rhombohedral calcium scandium sulfide Ca3Sc2S5 (R-3m, no. 166), wavelength: 555, thickness: 200 by r²SCAN → redness a* 7, yellowness b* 2, chroma C* 7, share of sunlight that a flat surface absorbs 63 %, transmittance of daylight through a film 200 nm thick 9 %, width of the hyperbolic range of photon energy 0.29 eV
cubic silver telluride AgTe3 (Im-3m, no. 229), wavelength: 633, thickness: 10 by r²SCAN+rVV10 → redness a* -9, yellowness b* 30, chroma C* 31, share of sunlight that a flat surface absorbs 18 %, transmittance of daylight through a film 10 nm thick 54 %, width of the hyperbolic range of photon energy 0.00 eV
cubic barium iridium oxide Ba4Ir6O19 (I23, no. 197), wavelength: 633, thickness: 10 by r²SCAN → redness a* 47, yellowness b* 0.0, chroma C* 47, share of sunlight that a flat surface absorbs 60 %, transmittance of daylight through a film 10 nm thick 88 %, mean absorption of a small sphere in water from 400 to 700 nm 21.3 μm² per μm³
Sr2GeMoO6 (P4/mmm), wavelength: 633, thickness: 10 by r²SCAN+rVV10 → redness a* 27, yellowness b* 39, chroma C* 48, share of sunlight that a flat surface absorbs 63 %, transmittance of daylight through a film 10 nm thick 86 %, mean absorption of a small sphere in water from 400 to 700 nm 15.0 μm² per μm³
tetragonal cesium aluminum oxide Cs8AlO4 (I-42m, no. 121), wavelength: 555, thickness: 200 by r²SCAN → redness a* 2, yellowness b* -16, chroma C* 16, share of sunlight that a flat surface absorbs 76 %, transmittance of daylight through a film 200 nm thick 53 %, width of the hyperbolic range of photon energy 0.00 eV
monoclinic lithium copper sulfide Li2Cu5S5 (C2, no. 5), wavelength: 633, thickness: 10 by GGA-PBEsol → redness a* 30, yellowness b* -11, chroma C* 32, share of sunlight that a flat surface absorbs 45 %, transmittance of daylight through a film 10 nm thick 93 %, width of the hyperbolic range of photon energy 0.00 eV
monoclinic Ga8Ge2O15 (C2/m, no. 12), wavelength: 633, thickness: 10 by r²SCAN → redness a* 28, yellowness b* 12, chroma C* 31, share of sunlight that a flat surface absorbs 72 %, transmittance of daylight through a film 10 nm thick 89 %, width of the hyperbolic range of photon energy 1.37 eV
cubic lithium telluride LiTe3 (Im-3m, no. 229), wavelength: 633, thickness: 10 by r²SCAN+rVV10 → redness a* -1, yellowness b* 4, chroma C* 5, share of sunlight that a flat surface absorbs 18 %, transmittance of daylight through a film 10 nm thick 49 %, width of the hyperbolic range of photon energy 0.00 eV
cubic strontium aluminum rhodium oxide Sr2AlRhO6 (Fm-3m, no. 225), wavelength: 555, thickness: 200 by GGA-PBEsol → redness a* 0.00, yellowness b* -3, chroma C* 3, share of sunlight that a flat surface absorbs 69 %, transmittance of daylight through a film 200 nm thick 12 %
tetragonal scandium titanium nitride Sc15Ti16N32 (P-4m2, no. 115), wavelength: 633, thickness: 10 by r²SCAN → redness a* -12, yellowness b* -13, chroma C* 18, share of sunlight that a flat surface absorbs 51 %, transmittance of daylight through a film 10 nm thick 72 %, width of the hyperbolic range of photon energy 0.00 eV
LuMgHf2N4 (Imma), wavelength: 633, thickness: 10 by GGA-PBEsol → redness a* -6, yellowness b* -25, chroma C* 26, share of sunlight that a flat surface absorbs 52 %, transmittance of daylight through a film 10 nm thick 90 %, width of the hyperbolic range of photon energy 0.00 eV
trigonal W12Nb2Ti2La8O51 (P-3, no. 147), wavelength: 633, thickness: 10 by r²SCAN → redness a* 42, yellowness b* -9, chroma C* 43, share of sunlight that a flat surface absorbs 47 %, transmittance of daylight through a film 10 nm thick 94 %, width of the hyperbolic range of photon energy 0.00 eV